PBEsol run on H-covered Si(001)-2×1, band of the wag of SiH2 bonded to two Si (one mode per cell) at the reacting site before the step H* + H* → H2(g) (with both atoms from the first of two neighbouring top atoms that aren't dimerised (SiH-H and GeH-H); each site atom also has an outer H), 2.4 nm² cell (remark: not checked against measurements) finished: out-of-plane IR intensity per cell = 0.0 km/mol
r2SCAN+rVV10 run on low-cristobalite SiO2(101) (single-silanol coverage: 4.9 nm⁻²), band of the O-H stretch of OH bonded to Hf (the 2nd highest in wavenumber of 3 such; one mode per cell) at the reacting site before the step Hf-O-H* + HfCl4 → Hf-O-HfCl3* + HCl (earlier: HfCl4 binds at O-H and loses Cl as HCl, then H2O replaces the grafted group's Cl with OH, releasing HCl (three times)), in-plane cell area of 1.6 nm² (remark: not checked against measurements) finished: out-of-plane IR intensity per cell = 0.3 km/mol